1. regular Al-O bond near the interface of an amorphous Al2O3 film on SnO(001), 0.4 Å into the amorphous Al2O3 from interface 1, total charge 0, reaction: Al-O + HF → Al-F + H-O: RPBE (remark: one path at one site in one model; the bonds that change differ from those named; an end point may not be fully relaxed; may include a change elsewhere in the stack; the path dips below its start; not checked against measurements) energy of reaction (final minus initial state) -0.55 eV
2. cleavage of the Si-N bond in Si(NHSiH3)(OH)2-NHSiH3 (Si3N4 cluster model) by aqueous HF in the presence of HCl, associative route in 1 M pre-associated etchant with 3 extra explicit solvent waters: B3LYP-D4/C-PCM (remark: this method missed its lab check; ωB97M-V's Si-N barriers are far below those from measured etch rates) Gibbs energy change at 25 °C on going from the structure at the foot of the ωB97M-V barrier to the one at its top 40.3 kJ/mol